DFT results

Formula  Symmetry  System  Theory  Result
MnCa₄Si₃  I4/mcm  (213) surface plane  DFT (r2SCAN)  surface formation energy 0.83 J/m^2
SnMgCuLiS₄  Pc  -  hybrid DFT (HSE06)  calculated minimum direct band gap 2.38 eV; density ρ 3.29 g/cm3
boron monoarsenide  P6₃mc  H at an interstitial site (Hᵢ)  r2SCAN, against HSE06's band edges  position of the defect's donor level below E_CBM 1.50 eV; EA − EV 0.64 eV; distance of the deepest charge transition level from the closer band edge 0.64 eV; H⁺ interstitial formation energy at the valence band edge 2.60 eV
AlCoFeB  F4̄3m  -  DFT (r2SCAN)  rigidity modulus 99 GPa; E 262 GPa